{"formula": "the gas-phase reaction Al(C2H5)2Cp → AlCp + CH3CH2CH2CH3", "xc": "r²SCAN+rVV10//PBE0-D3(BJ)", "remark": "not checked against measurements", "ΔH_r(T = 298 K) [kJ mol⁻¹]": 32.8}
{"formula": "Al2O3 layer on the (0001) surface of Al0.25Ga0.75N", "case": "N vacancy (charge +1; 1.5 Å into the Al0.25Ga0.75N from the interface at the Ga face (0001) of Al0.25Ga0.75N; nearest its centre are O at 0.1 Å, Al at 1.9 Å and Ga at 2.0 Å) in a stack", "xc": "PBEsol on HSE06 geometries", "remark": "atoms' shifts narrowly missed their lab check; one small model of the interface; the glass has partly ordered; includes a wider rearrangement of the stack; atoms move off their sites", "initial-state N 1s BE with the defect minus that without it, for one atom 3.3 Å from the defect center [eV]": -0.11, "initial-state Ga 2p BE with the defect minus that without it, for one atom 3.7 Å from the defect center [eV]": 0.11}
{"formula": "MgZn2-type KAu2", "case": "cell and coordinates from the r²SCAN meta-GGA", "xc": "PBEsol + Boltzmann transport with a constant relaxation time", "remark": "the same calculation in r2SCAN missed its lab check on Hall coefficients for a constant mean free path", "295 K ordinary Hall coeff. (low field, B along a, − for electrons, + for holes) [×10⁻¹⁰ m³/C]": -1.23, "ordinary part of the weak-field Hall coefficient at 295 K for H//c (R_H < 0 if electron-like) [×10⁻¹⁰ m³/C]": -2.89, "ordinary ⟨R_H⟩ (295 K, B → 0, orientation average) [×10⁻¹⁰ m³/C]": -1.78}
{"formula": "Mo((CH3)3CN)2(N(CH3)2)2(NH3) adsorbed on Mo/N-terminated β-Mo2N(001)", "xc": "rev-vdW-DF2", "remark": "this method missed its lab check; the program warned about an electronic state", "formation energy (reference phases: Mo(s), CH4(g), NH3(g), H2(g)) [eV]": 4.67}
{"formula": "a Ge vacancy near the interface of pseudomorphic Si0.75Ge0.25 on Si(001)", "case": "7.6 Å into the Si0.75Ge0.25 from interface 1, at a site bonded to 2 Ge + 2 Si", "xc": "DFT-HSE06", "remark": "one site in one model; this method missed its lab check", "vertical transition level relative to the valence band maximum of Si0.75Ge0.25, q = 0 → -1 [eV]": 0.64, "reorganization energy in the final charge state, q = 0 → -1 [eV]": 0.17, "vertical transition level relative to the valence band maximum of Si0.75Ge0.25, q = -1 → 0 [eV]": 0.31, "reorganization energy in the final charge state, q = -1 → 0 [eV]": 0.16, "offset ΔQ of the potential energy minima in the configuration coordinate diagram, 0/-1 [amu^½ Å]": 3.1}
{"formula": "MnF2⁻ + O dissociation channel of electron attachment to an isolated MnOF2 molecule", "xc": "B2GP-PLYP-D3(BJ)//ωB97X-D3(BJ)", "remark": "not checked against measurements; spin-contaminated", "thermochemical threshold at 0 K [eV]": 0.74}
{"formula": "amorphous Si3N4 with 4.3 NH2 and 4.3 NH per nm²", "case": "Mo(CO)6 adsorbed on a full inhibitor layer of butyltrihydroxysilane (bound by Si(nBu)(OH)3 + NH2* → SiC4H11O3* + NH3; 3.4 per nm²), 1.16 nm² cell", "xc": "transition-state theory on rev-vdW-DF2//r²SCAN+rVV10", "remark": "not checked against measurements; one patch of a glass that a learned potential made; the slab has a lower form; with estimated vibrations", "decadic logarithm of the molecular desorption rate constant in s⁻¹ at 150 °C": 12.7}
{"formula": "aqueous-phase reaction of H2F3⁻ with Ge(GeH3)(OH)2-GeH3 (Ge cluster model) that breaks the Ge-Ge bond", "case": "1 M etchant, 3 more waters treated explicitly, associative channel", "xc": "PBE0-D3(BJ)/SMD//B3LYP-D4", "remark": "this method missed its lab check; the change with temperature is unreliable; ωB97M-V's barriers for Ge and SiGe are far above those from measured etch rates", "base-10 logarithm of the per-bond Eyring rate in s⁻¹ at 80 °C and an etchant concentration of 1 mol L⁻¹": -6.3}
{"formula": "amorphous InGaZnO4 with a low mass density of 4.75 g cm⁻³", "case": "O atom (bonded to 2 Ga and 1 Zn; 2.93 Å from the defect) at an O vacancy holding one H (charge +1; as H on metal; the missing O was bonded to 2 In and 1 Ga; nearest metals Ga at 1.8 Å, In at 2.3 Å, In at 2.7 Å, Zn at 3.2 Å and In at 3.5 Å)", "xc": "DFT-r2SCAN", "remark": "not checked against measurements; a learned potential made the glass; without the cell's charged background, about 0.2 eV higher per unit of positive charge; with the core hole its sign may differ", "initial-state O 1s core-level shift (CLS) from the mean O binding energy in the defect-free film [eV]": 0.35, "initial-state O 1s core-level binding energy shift relative to the same atom in the defect-free structure [eV]": 0.21}
{"formula": "iPrOH adsorbed on fluorinated α-Al2O3(0001), with 15.3 bridging F per nm²", "case": "molecularly adsorbed at 0.73 per nm²", "xc": "r²SCAN+rVV10", "nearest nonbonded approach of adsorbate O to surface Al [Å]": 3.14}
{"formula": "isolated neutral Al–La atom pair", "case": "lowest-energy state found, separate α and β spatial orbitals", "xc": "scalar-relativistic r²SCAN", "remark": "spin-contaminated, so the true ground state's may differ", "difference between the numbers of majority- and minority-spin electrons at 0.25 Å": 2}
{"formula": "hafnon (hafnium(IV) silicate)", "case": "Y–H defect pair (Y_Hf–H_i), charge 0, C1 symmetry, local vibrational mode: the 3rd highest of 4, in a phonon gap", "xc": "PBEsol at r²SCAN's lattice", "remark": "its lab check passed, but had no case like this", "harmonic vibrational frequency [cm^-1]": 835}
{"formula": "gas-phase reaction SiH2(NH2Me) → SiH2 + MeNH2", "xc": "CCSD(T)//PBE0-D3(BJ)", "remark": "not checked against measurements", "enthalpy of bond dissociation at 298 K [kJ mol⁻¹]": 126.3}
{"formula": "TiO2 in the rutile structure with Mg on 1 of the Ti sites and 1 O site left vacant in 8 formula units", "case": "lowest-energy configuration found, (110) film under 0% biaxial strain, space group Cm, ideal rutile axes with a ≤ b", "xc": "DFT (LDA)", "remark": "not checked against measurements; for one orientation of the dopants; the cell is polar, so this may be a frozen ferroelectric's response; undoped rutile TiO2 comes out much too soft; includes local shifts around the defects", "formal-charge ionic polarization [μC/cm2]": 15.5}
{"formula": "the gas-phase dissociation TaPhF4 → TaF4 + Ph", "xc": "r²SCAN-D4//ωB97X-D3(BJ)", "remark": "not checked against measurements", "BDE at 0 K [eV]": 3.37}
{"formula": "bcc columbium", "xc": "RPBE", "cell length a [Å]": 3.3295, "expt.": "a = 3.3 Å (293 K, X-ray diffraction)"}